{"compound": "MoGeSi", "space_group": "I4mm", "system": "neutral Si vacancy, 27-atom cell", "method": "GGA-PBEsol", "mean outward NN displacement Δr around the defect [Å]": -0.007, "maximum host-atom displacement Δr_max [Å]": 0.190}
{"compound": "Bi3Lu3NiPt2", "space_group": "No. 44", "system": "(010) surface, 20.6 Å thick film", "method": "GGA-PBE", "calculated E_gap [eV]": 0.00}
{"compound": "ScGa3O6", "space_group": "Cm", "system": "neutral O vacancy (next to 2 Ga and 1 Sc), 30-atom cell, from the pure elements", "method": "GGA-PBE", "formation energy [eV]": 4.62}
{"compound": "barium zirconate (BaZrO3)", "space_group": "No. 140", "system": "neutral Ba vacancy, calculated in a cell of 30 atoms", "method": "GGA-PBE", "mean outward NN displacement Δr around the defect [Å]": 0.072, "maximum host-atom displacement Δr_max [Å]": 0.168}
{"compound": "BaNiS2", "space_group": "No. 129", "system": "(100) surface, 4.3 Å thick film", "method": "GGA-PBE", "WF [eV]": 3.92}
{"compound": "NiCu4", "space_group": "C2/m", "method": "MEAM (force field)", "bulk modulus B [GPa]": 151}
{"compound": "AgCsF6GaK", "space_group": "No. 216", "system": "substitutional Ba impurity at the Cs site, substituted fraction x = 1/4", "method": "PET-OMat-S+D3(BJ) (machine-learned potential)", "substitutional energy [eV]": -1.94}
{"compound": "CaMgTe2", "space_group": "No. 156", "system": "(11-20) surface, 9.5 Å thick film", "method": "GGA-PBEsol", "EA [eV]": 2.96}
{"compound": "Re3S4Cl", "space_group": "P-1", "method": "PET-MAD-S 1.6+D3(BJ) (machine-learned potential)", "remark": "without LO-TO splitting", "ω_max(Γ) [cm⁻¹]": 389}
{"compound": "In4S2SeTe", "space_group": "No. 6", "system": "two-dimensional crystal, 1 monolayer", "method": "r²SCAN+D4", "remark": "doubtful", "EA [eV]": 4.42}
{"compound": "NbS4W", "space_group": "No. 164", "method": "r²SCAN+rVV10", "remark": "doubtful", "DOS near E_F (about ±0.4 eV) [states/eV per atom]": 0.338}
{"compound": "SnGe2O6", "space_group": "C2", "system": "Ta substituting for Sn, 1 in 4", "method": "r²SCAN", "lattice parameter along the a axis [Å]": 9.378, "unit-cell parameter b [Å]": 4.950, "cell parameter along the c axis [Å]": 5.843, "mean dopant-site bond length (CN = 4) [Å]": 1.848, "relative variation of the volume per atom [%]": 2.459}
{"compound": "SeTeV", "space_group": "No. 187", "method": "PBE+D3(BJ)", "lattice parameter along the a axis [Å]": 3.402, "cell parameter along the c axis [Å]": 12.77}
{"compound": "SrRu2As2", "space_group": "I4/mmm", "system": "(100) surface, 4.2 Å film", "method": "r²SCAN", "remark": "doubtful: the gap is so narrow that the bands may be crossed or inverted", "calculated minimum direct energy gap [eV]": 0.141}
{"compound": "In3Se2S", "space_group": "Cm", "system": "sheet, 1 layer", "method": "PBE+D3(BJ)", "⟨d_NN⟩ [Å]": 2.594, "distance between the outermost atomic planes [Å]": 5.436, "lattice parameter along the a axis [Å]": 3.966, "unit-cell parameter b [Å]": 20.56}
{"compound": "nitinol (TiNi)", "space_group": "No. 123", "method": "GGA-PBEsol", "remark": "doubtful: the cell and its end members may not have kept one structure", "mixing energy relative to Ti and Ni in the Fm-3m structure [meV/atom]": -395.7}
{"compound": "nitratine (sodium nitrate)", "method": "GW (G0W0 from PBE)", "calculated E_gap [eV]": 7.17}
{"compound": "C4NbTa2Ti", "space_group": "No. 160", "method": "GGA-PBE", "softest optical mode frequency at q = 0 (negative if unstable) [cm⁻¹]": 97.63}
{"compound": "Sb3GaSe2S2Te2", "space_group": "Cm", "method": "r²SCAN+D3(BJ)", "m_e* [m0]": 0.36}
{"compound": "ordered Cd0.5Zn0.5O", "space_group": "No. 160", "method": "CHGNet 0.3.0 (machine-learned potential)", "atomic volume [A^3/atom]": 14.7}
{"compound": "CoHfNiSi2", "space_group": "No. 119", "system": "(100) surface, 5.6 Å thick film", "method": "RPBE", "calculated E_gap [eV]": 0.00}
{"compound": "N3NbTaV", "space_group": "No. 156", "system": "substitutional Na impurity at the Ta site, substituted fraction x = 1/4", "method": "GGA-PBEsol", "DOS near E_F (about ±0.4 eV) [states/eV per atom]": 0.353}
{"compound": "ordered Mo0.25W0.75S2", "space_group": "No. 160", "system": "two-dimensional crystal, N = 2 layers", "method": "PBE0@PBE", "IP [eV]": 5.88}
{"compound": "LaTeCl", "space_group": "Pnma", "system": "Br substituting for Te, 25% Br", "method": "optB88-vdW", "calculated largest E_g near the Fermi energy [eV]": 1.017, "calculated energy separation between the highest filled and lowest empty states [eV]": 0.000}
{"compound": "cesium tetrabromoaluminate (CsAlBr4)", "space_group": "No. 62", "system": "(100) surface, 12.6 Å thick film", "method": "LDA", "IP [eV]": 6.98}
{"compound": "LiNa2Te3", "space_group": "No. 63", "system": "(100) surface, 7.0 Å thick film", "method": "GGA-PBEsol", "⟨d_NN⟩ [Å]": 2.971, "z_max − z_min of the slab's atomic positions [Å]": 4.289, "shortest interatomic distance [Å]": 2.941}
{"compound": "CrSi6Ta2", "space_group": "No. 21", "system": "(001) surface, 12.9 Å thick film", "method": "GGA-PBEsol", "remark": "doubtful", "surface energy σ [J m-2]": 2.44}
{"compound": "titanium disulfide (TiS2)", "space_group": "No. 164", "system": "two-dimensional crystal, N = 2 layers", "method": "PBE+D3(BJ)", "WF [eV]": 5.80}
{"compound": "CdI2-type magnesium iodide", "system": "two-dimensional crystal, N = 2 layers", "method": "HSE06@PBE", "EA [eV]": 2.40}
{"compound": "S7SeSn2Ti2", "space_group": "No. 156", "system": "substitutional Ta impurity at the Sn site (site 2 of 2), substituted fraction x = 1/6", "method": "MACE-MPA-0+D3(BJ) (machine-learned potential)", "substitutional energy [eV]": -1.29}
{"compound": "Ag3NbS3Te", "space_group": "No. 160", "method": "GGA-PBE", "atomic volume [A^3/atom]": 29.1}
{"compound": "In4AlGaP4As2", "space_group": "P2", "method": "GGA-PBEsol", "lattice parameter along the a axis [Å]": 5.796, "unit-cell parameter b [Å]": 5.799, "cell parameter along the c axis [Å]": 9.182}